DFT results

[DFT-r2SCAN] Tb3Si2S8I [C2/c, no. 15]: density = 4.81 g/cm³, energy above competing phases = 13 meV/atom; vs experiment: density = 4.858 g/cm³ (single crystal, calculated from X-ray cell)
[r2SCAN+rVV10] LaIr3Ge2 [P6/mmm, no. 191]: density = 13.59 g/cm³, energy above competing phases = 8 meV/atom, cohesive energy = 6.58 eV/atom, states at Fermi level = 0.22 per eV per atom
[DFT-r2SCAN] ThCu2Ga2 [P4/nmm, no. 129]: density = 9.39 g/cm³, energy above competing phases = -11 meV/atom, cohesive energy = 4.36 eV/atom, states at Fermi level = 0.39 per eV per atom
[DFT-r2SCAN] FeCo6Al3 [P2_1/m, no. 11]: density = 7.11 g/cm³, energy above competing phases = 34 meV/atom, cohesive energy = 4.72 eV/atom, states at Fermi level = 0.19 per eV per atom
[DFT-r2SCAN] Zn3SeS2 [Imm2, no. 44]: density = 4.56 g/cm³, energy above competing phases = 6 meV/atom, cohesive energy = 3.07 eV/atom
[DFT-r2SCAN] HoPtSb [F-43m]: density = 11.39 g/cm³, energy above competing phases = -194 meV/atom
[r2SCAN+rVV10] NaScP2O7 [P2_1/c, no. 14]: density = 2.89 g/cm³, energy above competing phases = -7 meV/atom, cohesive energy = 5.82 eV/atom
[DFT-r2SCAN] tetragonal Ruddlesden–Popper Ca3Mn2O7: density = 4.31 g/cm³, energy above competing phases = 18 meV/atom, cohesive energy = 5.44 eV/atom
[DFT-r2SCAN] LaZrSbO6 [P312, no. 149]: density = 5.69 g/cm³, energy above competing phases = 50 meV/atom, cohesive energy = 6.16 eV/atom
[r2SCAN+rVV10] Sb2AsS2 [C2/m]: density = 5.18 g/cm³, energy above competing phases = -9 meV/atom, cohesive energy = 3.19 eV/atom; vs experiment: density = 5.21 g/cm³ (pääkkönenite, X-ray density)
[r2SCAN+U] CaCr(PO4)2 [C2/m, no. 12]: density = 3.34 g/cm³, energy above competing phases = 13 meV/atom
[DFT (LDA)] YTaGe [P4/nmm]: density = 9.49 g/cm³, energy above competing phases = 8 meV/atom, states at Fermi level = 0.92 per eV per atom